Calculated properties

We ran BEEF-vdW on the (111) face of Mg6Si2N [Fm-3m] (t_film = 19.5 Å) and found that its calculated electronic band gap is 0.00 eV. When the (11-20) face of Y2SnC [P63/mmc] (t_film = 7.2 Å) is calculated with r²SCAN, the calculated electronic band gap is 0.00 eV. We ran GGA-PBEsol on the (100) face of Rb5Au3O2 [Pbam] (t_film = 11.0 Å) and found that its calculated electronic band gap is 0.63 eV. When MgPdGa [P-62m] is calculated with HSEsol, the calculated electronic band gap is 0.00 eV. When the (100) face of PbCdZn2Se4 [I-4] (t_film = 15.3 Å) is calculated with HISS, the calculated electronic band gap is 2.46 eV. We ran HSE on the (110) surface of Au4Ag3Al [P4/mmm] (8.4 Å film) and found that its calculated electronic band gap is 0.00 eV. When the (110) face of CrMnAl2 [P4mm] (t_film = 10.2 Å) is calculated with HSEsol, the calculated electronic band gap is 0.00 eV. When RhPt [R-3m] is calculated with HSE, the calculated electronic band gap is 0.00 eV. We ran r²SCAN on the (100) surface of Ta2RuSi2 [C2/m] (8.6 Å film) and found that its calculated electronic band gap is 0.00 eV. As measured, AuIn (phase not stated) has a band gap of 0 eV (a metal, no gap). When AuIn [Cmcm] is calculated with HSE, the calculated electronic band gap is 0.00 eV. When TaPt4 [I4/m] is calculated with HISS, the calculated electronic band gap is 0.00 eV. When bulk Sn (α (gray tin), Fd-3m) is measured, the band gap is 0.0 eV (zero-gap). We ran HSE on the (311) face of α-Sn (hydrogen-terminated film, 7.9 Å thick) and found that its calculated electronic band gap is 1.59 eV. We ran HSE12s on Pb3SeSTe [C2/c] and found that its calculated electronic band gap is 0.67 eV. We ran TM on the (100) surface of perovskite LuGaO3 [Pnma] (11.0 Å film) and found that its calculated electronic band gap is 2.58 eV. We ran GGA-PBEsol on MgHgGa2Al2S6Se2 [P1] and found that its calculated electronic band gap is 1.79 eV. We ran HSE on the (11-20) face of AlB3N4 [R3m] (t_film = 5.4 Å) and found that its calculated electronic band gap is 4.46 eV. We ran HSE12 on the (010) surface of ScZrGa4 [Imm2] (6.6 Å film) and found that its calculated electronic band gap is 0.00 eV. We ran HSE on the (001) face of TaNb5Mo6 [Immm] (t_film = 20.3 Å) and found that its calculated electronic band gap is 0.00 eV. In experiments on bulk HfO2 (monoclinic, P21/c), the band gap is 6.0 eV (approximate). We ran r²SCAN on the (100) face of tetragonal HfO2 (t_film = 7.1 Å) (remark: doubtful: the cells may differ in a second way, such as a distortion that only some of them made, so their differences needn't come from the stated change) and found that its calculated electronic band gap is 4.34 eV. We ran SOGGA on the (11-20) face of ZrPdAg [P63/mmc] (t_film = 9.4 Å) and found that its calculated electronic band gap is 0.00 eV. We ran HSE on the (11-20) face of YGa3Al2 [P-3m1] (t_film = 4.5 Å) and found that its calculated electronic band gap is 0.00 eV. We ran GGA-PBEsol on a (100) surface slab of Ba2MgAsSb (thickness: approx. 10 Å, indexing: ordered cell) and found that its calculated electronic band gap is 0.76 eV. We ran r²SCAN+SOC on the (001) face of ZrGe3 [Cmcm] (t_film = 5.7 Å) and found that its calculated electronic band gap is 0.00 eV. We ran PBEsol+DMFT on Ta2MnCuPt12 [I4/mmm] and found that its calculated electronic band gap is 0.00 eV. When a (10-11) surface slab of Ta2W3Mo2 (thickness: approx. 11 Å, indexing: ordered cell) is calculated with HSE, the calculated electronic band gap is 0.00 eV. We ran HSEsol on Pb8Se3S3Te2 [F222] (remark: doubtful: the cell's symmetry or starting geometry may have kept it from a lower structure) and found that its calculated electronic band gap is 0.52 eV. When an isolated sheet of Pt3NiO8 [R-3m] (2-layer slab) is calculated with r²SCAN+rVV10, the calculated electronic band gap is 0.95 eV. We ran GGA-PBEsol on the (10-10) face of K5LiSb2 [R-3m] (t_film = 5.1 Å) and found that its calculated electronic band gap is 0.18 eV. When the (100) face of Zr2TiGe2 [P4/mbm] (t_film = 10.4 Å) is calculated with HSE, the calculated electronic band gap is 0.00 eV. We ran HSE12s on the (010) face of La6SbBi5 [C2/m] (t_film = 20.8 Å) and found that its calculated electronic band gap is 0.00 eV. When an isolated sheet of WMoTeS2Se is calculated with PBE0@PBE, the calculated electronic band gap is 2.47 eV. When the (100) face of Ba2CuN2 [I4/mmm] (t_film = 4.0 Å) is calculated with TASK, the calculated electronic band gap is 0.00 eV.